Computed values

DFT (r2SCAN) predicts that AgSb2F11 (space group I4/mcm) has a B/G ratio of 4.21, a longitudinal sound velocity vL of 3.06 km/s, a S-wave velocity VS of 1.30 km/s, a mean sound speed of 1.47 km/s, a θ_Debye of 175 K and an amorphous limit of the lattice thermal conductivity of 0.50 W m-1 K-1.

DFT (r2SCAN) predicts that K2Sn(BO3)2 (space group R-3m, no. 166) has a B/G ratio of 2.33, a longitudinal sound velocity vL of 5.93 km/s, a S-wave velocity VS of 3.10 km/s, a mean sound speed of 3.47 km/s, a θ_Debye of 444 K and an amorphous limit of the lattice thermal conductivity of 1.3 W m-1 K-1.

DFT (r2SCAN) gives CaAu12 (space group I4/mmm) (remark: metallic, and in good metals electrons carry most of the heat) a B/G ratio of 6.33, a longitudinal sound velocity vL of 3.06 km/s, a S-wave velocity VS of 1.10 km/s, a mean sound speed of 1.25 km/s, a θ_Debye of 140 K and an amorphous limit of the lattice thermal conductivity of 0.41 W m-1 K-1.

r²SCAN+rVV10 predicts that Y4Sb2AsTe (space group P2/m, no. 10) (remark: metallic, and in good metals electrons carry most of the heat) has a B/G ratio of 1.56, a longitudinal sound velocity vL of 4.70 km/s, a S-wave velocity VS of 2.76 km/s, a mean sound speed of 3.06 km/s, a θ_Debye of 300 K and an amorphous limit of the lattice thermal conductivity of 0.62 W m-1 K-1.

DFT (r2SCAN) gives Sc2MgZr5 (space group Amm2, no. 38) (remark: metallic, and in good metals electrons carry most of the heat) a B/G ratio of 2.16, a longitudinal sound velocity vL of 4.91 km/s, a S-wave velocity VS of 2.63 km/s, a mean sound speed of 2.93 km/s, a θ_Debye of 305 K and an amorphous limit of the lattice thermal conductivity of 0.69 W m-1 K-1.

DFT (r2SCAN) predicts that MgCoCrS4 (space group Imma, no. 74) has a B/G ratio of 2.43, a longitudinal sound velocity vL of 6.47 km/s, a S-wave velocity VS of 3.34 km/s, a mean sound speed of 3.74 km/s, a θ_Debye of 426 K and an amorphous limit of the lattice thermal conductivity of 1.1 W m-1 K-1.

DFT (r2SCAN) predicts that Zn2Al2S5 (space group P2_1, no. 4) has a B/G ratio of 1.57, a longitudinal sound velocity vL of 5.32 km/s, a S-wave velocity VS of 3.12 km/s, a mean sound speed of 3.46 km/s, a θ_Debye of 375 K and an amorphous limit of the lattice thermal conductivity of 0.85 W m-1 K-1.

DFT (r2SCAN) predicts that YbNi2Ge2 (space group I4/mmm, no. 139) (remark: metallic, and in good metals electrons carry most of the heat) has a B/G ratio of 2.38, a longitudinal sound velocity vL of 4.38 km/s, a S-wave velocity VS of 2.28 km/s, a mean sound speed of 2.55 km/s, a θ_Debye of 302 K and an amorphous limit of the lattice thermal conductivity of 0.79 W m-1 K-1.

DFT (r2SCAN) predicts that Sc2MnCuGa4 (space group Amm2, no. 38) (remark: metallic, and in good metals electrons carry most of the heat) has a B/G ratio of 1.67, a longitudinal sound velocity vL of 5.27 km/s, a S-wave velocity VS of 3.04 km/s, a mean sound speed of 3.37 km/s, a θ_Debye of 396 K and an amorphous limit of the lattice thermal conductivity of 0.98 W m-1 K-1.

DFT (r2SCAN) predicts that Ca3Y4S8 (space group C2/m, no. 12) (remark: metallic, and in good metals electrons carry most of the heat) has a B/G ratio of 1.48, a longitudinal sound velocity vL of 6.11 km/s, a S-wave velocity VS of 3.64 km/s, a mean sound speed of 4.03 km/s, a θ_Debye of 420 K and an amorphous limit of the lattice thermal conductivity of 0.91 W m-1 K-1.

DFT (r2SCAN) predicts that NbFeP2 (space group Pnma, no. 62) (remark: metallic, and in good metals electrons carry most of the heat) has a B/G ratio of 1.49, a longitudinal sound velocity vL of 6.97 km/s, a S-wave velocity VS of 4.15 km/s, a mean sound speed of 4.59 km/s, a θ_Debye of 568 K and an amorphous limit of the lattice thermal conductivity of 1.5 W m-1 K-1.

DFT (r2SCAN) gives W2Ga5 (space group P4/mbm, no. 127) (remark: metallic, and in good metals electrons carry most of the heat) a B/G ratio of 2.08, a longitudinal sound velocity vL of 4.91 km/s, a S-wave velocity VS of 2.66 km/s, a mean sound speed of 2.97 km/s, a θ_Debye of 351 K and an amorphous limit of the lattice thermal conductivity of 0.90 W m-1 K-1.

DFT (r2SCAN) gives Sr2IrO3 (space group Immm, no. 71) (remark: metallic, and in good metals electrons carry most of the heat) a B/G ratio of 1.78, a longitudinal sound velocity vL of 5.28 km/s, a S-wave velocity VS of 3.00 km/s, a mean sound speed of 3.33 km/s, a θ_Debye of 401 K and an amorphous limit of the lattice thermal conductivity of 1.0 W m-1 K-1.

DFT (r2SCAN) predicts that ZrCu2Zn20 (space group Fd-3m, no. 227) (remark: metallic, and in good metals electrons carry most of the heat) has a B/G ratio of 2.24, a longitudinal sound velocity vL of 4.66 km/s, a S-wave velocity VS of 2.47 km/s, a mean sound speed of 2.76 km/s, a θ_Debye of 338 K and an amorphous limit of the lattice thermal conductivity of 0.91 W m-1 K-1.

DFT (r2SCAN) predicts that Ba2Sb2O5 (space group P2_1/c, no. 14) has a B/G ratio of 1.81, a longitudinal sound velocity vL of 3.74 km/s, a S-wave velocity VS of 2.11 km/s, a mean sound speed of 2.35 km/s, a θ_Debye of 267 K and an amorphous limit of the lattice thermal conductivity of 0.64 W m-1 K-1.

DFT (r2SCAN) gives ZrMn2SiC (space group Cmcm, no. 63) (remark: metallic, and in good metals electrons carry most of the heat) a B/G ratio of 1.85, a longitudinal sound velocity vL of 6.69 km/s, a S-wave velocity VS of 3.75 km/s, a mean sound speed of 4.17 km/s, a θ_Debye of 531 K and an amorphous limit of the lattice thermal conductivity of 1.4 W m-1 K-1.

DFT (r2SCAN) predicts that LaRh(BO3)2 (space group R-3, no. 148) has a B/G ratio of 3.51, a longitudinal sound velocity vL of 6.55 km/s, a S-wave velocity VS of 2.97 km/s, a mean sound speed of 3.35 km/s, a θ_Debye of 444 K and an amorphous limit of the lattice thermal conductivity of 1.4 W m-1 K-1.

DFT (r2SCAN) gives CsLiN2H4S2O6 (space group P-1, no. 2) a B/G ratio of 2.00, a longitudinal sound velocity vL of 3.44 km/s, a S-wave velocity VS of 1.88 km/s, a mean sound speed of 2.10 km/s, a θ_Debye of 268 K and an amorphous limit of the lattice thermal conductivity of 0.74 W m-1 K-1.

DFT (r2SCAN) predicts that LaFe4Sn6 (space group I-42m) (remark: metallic, and in good metals electrons carry most of the heat) has a B/G ratio of 3.07, a longitudinal sound velocity vL of 3.76 km/s, a S-wave velocity VS of 1.79 km/s, a mean sound speed of 2.02 km/s, a θ_Debye of 217 K and an amorphous limit of the lattice thermal conductivity of 0.53 W m-1 K-1.

DFT (r2SCAN) predicts that Zn2SeS (space group P3m1, no. 156) has a B/G ratio of 2.21, a longitudinal sound velocity vL of 4.89 km/s, a S-wave velocity VS of 2.60 km/s, a mean sound speed of 2.90 km/s, a θ_Debye of 313 K and an amorphous limit of the lattice thermal conductivity of 0.73 W m-1 K-1.

DFT (r2SCAN) predicts that LiBr·H2O (space group Cmcm, no. 63) has a B/G ratio of 1.76, a longitudinal sound velocity vL of 4.05 km/s, a S-wave velocity VS of 2.31 km/s, a mean sound speed of 2.56 km/s, a θ_Debye of 327 K and an amorphous limit of the lattice thermal conductivity of 0.89 W m-1 K-1.

DFT (r2SCAN) gives TaAuZn (space group P4/nmm, no. 129) (remark: metallic, and in good metals electrons carry most of the heat) a B/G ratio of 3.47, a longitudinal sound velocity vL of 3.82 km/s, a S-wave velocity VS of 1.74 km/s, a mean sound speed of 1.97 km/s, a θ_Debye of 230 K and an amorphous limit of the lattice thermal conductivity of 0.63 W m-1 K-1.

DFT (r2SCAN) predicts that MoRhIr6 (space group P-6m2, no. 187) (remark: metallic, and in good metals electrons carry most of the heat) has a B/G ratio of 2.20, a longitudinal sound velocity vL of 5.40 km/s, a S-wave velocity VS of 2.87 km/s, a mean sound speed of 3.21 km/s, a θ_Debye of 394 K and an amorphous limit of the lattice thermal conductivity of 1.1 W m-1 K-1.

DFT (r2SCAN) gives IrPdZn4 (space group C2/m, no. 12) (remark: metallic, and in good metals electrons carry most of the heat) a B/G ratio of 3.22, a longitudinal sound velocity vL of 4.42 km/s, a S-wave velocity VS of 2.07 km/s, a mean sound speed of 2.33 km/s, a θ_Debye of 289 K and an amorphous limit of the lattice thermal conductivity of 0.83 W m-1 K-1.